Computed values

## 4H-silicon carbide, O_i-N_C complex, 4H polytype, charge +1, Cs symmetry
RPBE at r2SCAN's lattice results
bond length O-C (at the defect): 1.427 Å
mean distance from N to 3 Si neighbours (for the defect's N): 1.848 Å

## bare TiN(100) surface, reaction [C2H3O2]* + Zr(NMe2)4 → NMe2* + [C2H3O2]Zr(NMe2)3* (Zr(NMe2)4 = tetrakis(dimethylamido)zirconium) at a full inhibitor layer of acetic acid (bound by AcOH → C2H3O2* + ½ H2; 5.6 per nm²), 1.78 nm² cell
rev-vdW-DF2//r2SCAN+rVV10 results
remark: not checked against measurements; a higher saddle may lie on the way; an unconfirmed saddle
transition-state energy (relative to the separated reactants): 1.95 eV

## protonolysis reaction SiCl(CH3)3(g) + N2H4(g) → SiCl(CH3)2(NHNH2)(g) + CH4(g)
ωB97X-D3(BJ) results
Si-N distance (new bond in the first product): 1.71 Å
Si-N Mayer bond order (new bond in the first product): 1.27
Hirshfeld charge on the Si in the first product: 0.41 e
H-C distance (new bond in the second product): 1.10 Å
H-C Mayer bond order (new bond in the second product): 1.00

## amorphous In-Ga-Zn-O (In:Ga:Zn = 10:1:1), In atom (bonded to 5 O; 3.65 Å from the defect) at an O vacancy holding one H (charge -1; as H on metal; the missing O was bonded to 3 In; nearest metals In at 2.1 Å, In at 2.1 Å, In at 3.1 Å, In at 3.6 Å and Ga at 3.7 Å)
r2SCAN results
remark: such values missed their lab check, which had only other elements; a learned potential made the glass; it may ionize in a larger cell; metals trap two of the electrons, and in HSE06 such forms are almost never as stable as charge +1; includes a lasting rearrangement of the glass
quadrupole coupling C_Q of ¹¹⁵In: -254 MHz
field-gradient asymmetry η: 0.88

## amorphous In-Ga-Zn-O (In:Ga:Zn = 3:1:1), O atom (neighbours Ga at 1.94 Å (which has 4 O), In at 2.07 Å (4 O), In at 2.19 Å (6 O), In at 2.30 Å (6 O)), defect-free, quenched sample 2, 1 eV broadening, energy scale calibrated to ZnO's measured peak
LAK with a full core hole on r2SCAN geometries results
remark: such values missed their lab check; a learned potential made the glass
onset of the O K-edge absorption (where the cross-section reaches 0.25 Mb): 532.05 eV
centroid of the O K-edge absorption (over 528 to 548 eV): 538.32 eV
peak energy of the O K-edge absorption (1st of 2 peaks): 534.7 eV
peak energy of the O K-edge absorption (2nd of 2 peaks): 537.1 eV

## gaseous RhCl2(NH2), name: amidodichlororhodium
PBE0-D3(BJ)//ωB97X-D3(BJ) results
remark: not checked against measurements
anion vertical detachment energy: 3.20 eV

## amorphous In-Ga-Zn-O (In:Ga:Zn = 1:2:1), Zn atom (bonded to 4 O; 3.18 Å from the defect) at interstitial H (charge -1; as a hydroxyl; nearest metals Ga at 2.5 Å, Ga at 2.6 Å, Ga at 2.9 Å, Ga at 3.0 Å and Zn at 3.2 Å)
r2SCAN results
remark: such values missed their lab check; a learned potential made the glass; metals trap two of the electrons, and in HSE06 such forms are almost never as stable as charge +1
quadrupole coupling C_Q of ⁶⁷Zn: -13.7 MHz
field-gradient asymmetry η: 0.25

## gas-phase bond fission of CClBr yielding CCl + Br
CCSD(T)//ωB97X-D3(BJ) results
remark: not checked against measurements
bond dissociation energy at 0 K: 2.58 eV

## P21/c-Hf0.5Zr0.5O2, clamped to the polar phase's (011) plane at +1% biaxial strain, in its own lowest orientation, one quasi-random Hf16Zr16O64 cell
HSE06 on r2SCAN+rVV10 geometries results
remark: not checked against measurements
calculated band gap: 5.52 eV

## amorphous In-Ga-Zn-O (In:Ga:Zn = 3:1:2), In atom (neighbours O at 2.11, 2.11, 2.13, 2.13 and 2.28 Å; nearest metal Zn at 3.02 Å), defect-free, quenched sample 4
LAK ΔSCF on r2SCAN geometries results
remark: not checked against measurements; a learned potential made the glass
core-level In 3d binding-energy shift (relative to its element's mean in the defect-free film): 0.31 eV

## isolated neutral Al–P atom pair, lowest electronic state found, relative to the separate atoms
scalar-relativistic ωB97M-V results
remark: not checked against measurements
interaction energy (0.9 Å apart): 75.68 eV
interaction energy (1 Å apart): 51.21 eV
interaction energy (1.1 Å apart): 35.09 eV
interaction energy (1.2 Å apart): 23.81 eV
interaction energy (1.3 Å apart): 15.63 eV
interaction energy (1.4 Å apart): 9.676 eV

## α-cristobalite SiO2(101) with 4.9 Cl per nm², reaction aniline → NHPh* + H* (by N-H scission, opening one of the surface's Si-O bonds), 1.63 nm² cell, gas at 10 Pa
transition-state theory on optB88-vdW//r2SCAN+rVV10 results
remark: r2SCAN+rVV10 missed its lab check on sticking probabilities; the product can fall back, so it assumes a further step that takes 1 s; with estimated vibrations
log10 of the net rate per site in s⁻¹, ignoring competing reactions (150 °C): -22.1
log10 of the net rate per site in s⁻¹, ignoring competing reactions (250 °C): -20.6
log10 of the net rate per site in s⁻¹, ignoring competing reactions (350 °C): -19.6
log10 of the net rate per site in s⁻¹, ignoring competing reactions (450 °C): -18.9